formula & symmetry & method & volume [Å³ per atom] \\
\hline
LaYPt2 & Amm2, No. 38 & GGA-PBEsol & 23 \\